DFT results

Ga1 In3 Te4, atomically thin sheet, +0.75% uniaxial strain along the shortest lattice vector / r²SCAN / in-plane strain perpendicular to the loading direction: -0.192 %